DFT results

bismuth manganese sulfide BiMnS3 (C2/m), +0.75% isotropic strain within the (010) plane
functional: rev-vdW-DF2
maximum distance from Bi to its first-shell neighbors: 2.781 angstrom
lattice strain Δd/d_0 of the (010) planes: -0.608 %

tungsten selenide WSe3 (P4/nmm)
functional: PBE+D3(BJ)
N(E) within ~0.2 eV of E_F: 0.334 states/eV per atom
energy relative to the P4/ncc phase: 302.1 meV per atom